First-principles data

NbGeC2 in P3m1, +2% biaxial strain in the (0001) plane | revTPSS | calculated E_gap: 0.00 eV
cubic perovskite BaNbO3, +2% (110) biaxial strain | rMS-RPBEl | calculated E_gap: 0.00 eV
SnTe2 in #205, +3% (111) biaxial strain | AM05 | calculated E_gap: 0.00 eV
Ti4C3O in #65 | HSEsol | calculated E_gap: 0.00 eV